First-principles data

- orthorhombic SrNi$_{5}$P$_{3}$ (#63), structure optimized with r2SCAN, axes chosen so that b > c > a: PBEsol + Boltzmann transport with a constant mean free path (remark: the same calculation in r2SCAN missed its lab check) apparent carrier concentration from the magnitude of the mean Hall coefficient at 295 K 14.0 ×10²² cm⁻³, Hall mobility per nm of mean free path at 295 K 0.213 cm² V⁻¹ s⁻¹
- the gas-phase reaction AlH(CH3)2 → Al(CH3)2 + H: r2SCAN+rVV10//PBE0-D3(BJ) (remark: not checked against measurements) molar enthalpy of reaction at 298 K 339.3 kJ mol⁻¹
- amorphous InGaZnO$_{4}$, O atom (of a hydroxyl; neighbours Ga at 1.92 Å (which has 4 O), In at 2.22 Å (6 O); H at 0.975 Å; 0.97 Å from the defect) at interstitial H (charge -1; as a hydroxyl; nearest metals Ga at 2.4 Å, Zn at 2.7 Å, In at 2.7 Å, Ga at 2.9 Å and Ga at 3.0 Å): LAK on r2SCAN geometries (remark: such values missed their lab check; a learned potential made the glass; metals trap two of the electrons, and in HSE06 such forms are almost never as stable as charge +1; includes a lasting rearrangement of the glass; the sign means little, as η is near 1) ¹⁷O QCC (C_Q) -5.97 MHz, quadrupolar asymmetry 0.77
- alpha-Ti$_{3}$SiC$_{2}$: r2SCAN + SOC (remark: not checked against measurements) Fermi surface area (both spin channels included) 19.9 Å⁻², ⟨v$_{F}$⟩ 5.66 ×10⁵ m/s, Fermi-level DOS per atom 0.358 states/(eV atom)
- HCl* + O* → OH* + Cl* on the mixed cobalt–silicon-terminated (110) surface of CoSi$_{2}$: RPBE//rev-vdW-DF2 (remark: a lower minimum lies just before the saddle; the top lies below the separated reactants or products) activation energy relative to the separately adsorbed reactants -0.07 eV
- the reaction MoBr4* + Si* → MoBr3* + SiBr* on Si-terminated tetragonal MoSi2(112): optB88-vdW//rev-vdW-DF2 (remark: this method puts whole depositions too far uphill; the surface itself rearranges) reaction energy at infinite separation of the adsorbed species -1.30 eV
- the reaction IrCl2* + H* → IrCl* + HCl* on Ir(111): rev-vdW-DF2 (remark: this method puts whole depositions too far uphill; a bond is so stretched that an adsorbate may be little more than its pieces) reaction energy at infinite separation of the adsorbed species 0.95 eV
- a Si dangling bond (backed by three C) near the interface of SiO2 on the polar faces of 4H-SiC, 0.8 Å into the 4H-SiC from interface 1, the Si face, (0001), of 4H-SiC against SiO2, total charge 0, reaction: Si-H + H2O → Si-OH + H2: r2SCAN meta-GGA (remark: one path at one site in one model; not checked against measurements) initial-state energy E$_{IS}$ referenced to the isolated neutral passivated dangling bond and H$_{2}$O(g) -0.41 eV, ΔE$_{TS}$ relative to a lone neutral passivated DB and H$_{2}$O gas 1.51 eV, E$_{final}$ − [E(isolated neutral passivated site) + E(H$_{2}$O, gas)] -0.49 eV
- HfO$_{2}$ in the tetragonal P42/nmc phase, in-plane lattice fixed to the polar phase's (011) plane at -1% biaxial strain, most stable orientation of this phase: r2SCAN meta-GGA (remark: not checked against measurements; the tetragonal cell is distorted, and is tetragonal only on average) mean electronic dielectric constant 4.70
- SiHOH(ads) → SiOH(ads) + H(ads) on the Mo(111) surface: optB88-vdW//rev-vdW-DF2 (remark: the same calculation in rev-vdW-DF2 missed its lab check) forward barrier E$_{a}$,fwd, referenced to the adsorbed reactant 0.15 eV
- (0001) surface of β-Si$_{3}$N$_{4}$ with NH$_{2}$ and NH coverages of 6.0 and 6.0 nm⁻², surface N atom (bonded to H and Si, and to B of the adsorbate; donating an H bond to N; level with the adsorbate-free surface's top heavy atom) beside the adsorbed product of the step N-BCl2* + NH3 → N-BCl(NH2)* + HCl (earlier: BCl3 binds at N-H and loses Cl as HCl), adsorbed at an areal density of 0.67/nm²: r2SCAN+rVV10 (remark: the product may have lower forms) nitrogen–hydrogen bond length 1.02 Å, nitrogen–silicon bond length 1.73 Å, d(N–B_ads) 1.41 Å, H···N distance as donor D in D–H···N 2.01 Å
- amorphous oxide of In and Zn in the atomic ratio 1:3, O atom (neighbours Zn at 1.94 Å (which has 4 O), Zn at 1.94 Å (3 O), Zn at 1.99 Å (4 O), In at 2.13 Å (5 O); 3.09 Å from the defect) at an O vacancy holding one H (charge -1; as H on metal; the missing O was bonded to 1 In and 3 Zn; nearest metals Zn at 1.5 Å, Zn at 1.8 Å, In at 2.0 Å, Zn at 2.5 Å and Zn at 3.1 Å): HSE06 on r2SCAN geometries (remark: such values missed their lab check; a learned potential made the glass; it may ionize in a larger cell; metals trap two of the electrons, and in HSE06 such forms are almost never as stable as charge +1) ¹⁷O QCC (C_Q) -1.89 MHz, quadrupolar asymmetry 0.42